First-principles data

With r²SCAN+rVV10 + transition-state theory with a kT/h prefactor, we obtain for a Si dangling bond (backed by two Si and one Ge, a centre of the Pb family) near the interface of SiO$_2$ on Si$_{0.5}$Ge$_{0.5}$(001) pseudomorphic to Si (0.9 Å into the Si0.5Ge0.5 from interface 1, total charge 0, reaction: Si-H + H2O → Si-OH + H2) (remark: one path at one site in one model; the reactants have a lower arrangement; not checked against measurements) a base-10 logarithm of the zero-point-corrected forward rate in s⁻¹ at 125 °C of -2.5 and a base-10 logarithm of the zero-point-corrected forward rate in s⁻¹ at 400 °C of 4.0. Calculations on a Ge dangling bond with two Ge and one Si back-bond near the SiO$_2$/Si$_{0.25}$Ge$_{0.75}$(001) interface, the Si$_{0.25}$Ge$_{0.75}$ relaxed (0.5 Å into the Si0.25Ge0.75 from interface 2, total charge 0, reaction: Ge• + H2O → Ge-OH + H) with r²SCAN + transition-state theory with a kT/h prefactor (remark: one path at one site in one model; the released atom ends up bonded, not free; an end point may not be fully relaxed; more than one step, with one saddle converged; not checked against measurements) yield a base-10 logarithm of the zero-point-corrected forward rate in s⁻¹ at 125 °C of -7.4 and a base-10 logarithm of the zero-point-corrected forward rate in s⁻¹ at 400 °C of 1.1. Calculations on an O vacancy near the interface of SiO2 on the polar faces of GaN (3.0 Å into the amorphous SiO2 from interface 1, the Ga face, (0001), of GaN against SiO2, total charge 0, reaction: among the atoms of Si-Si + HF, a step that breaks Ga-F, Si-Si and O-H and forms Ga-H, Si-F and Si-F) with r²SCAN+rVV10 + transition-state theory with a kT/h prefactor (remark: one path at one site in one model; a more direct path may be much lower; more than one step, with one saddle converged; not checked against measurements) yield a base-10 logarithm of the zero-point-corrected forward rate in s⁻¹ at 125 °C of -2.4, a base-10 logarithm of the zero-point-corrected forward rate in s⁻¹ at 400 °C of 4.1, a log10 k$_r$ (s⁻¹, ZPE-corrected, T = 125 °C) of -18.7 and a log10 k$_r$ (s⁻¹, ZPE-corrected, T = 400 °C) of -5.6. Calculations on an ordinary Si–O bond near the interface between the SiO$_2$ film and Si$_{0.75}$Ge$_{0.25}$(001) strained to match Si (0.8 Å into the amorphous SiO2 from interface 1, total charge 0, reaction: Si-O + HF → Si-F + H-O) with r²SCAN+rVV10 + transition-state theory with a kT/h prefactor (remark: one path at one site in one model; not checked against measurements) yield a base-10 logarithm of the zero-point-corrected forward rate in s⁻¹ at 125 °C of -8.1, a base-10 logarithm of the zero-point-corrected forward rate in s⁻¹ at 400 °C of 0.7, a log10 k$_r$ (s⁻¹, ZPE-corrected, T = 125 °C) of 8.9 and a log10 k$_r$ (s⁻¹, ZPE-corrected, T = 400 °C) of 10.8.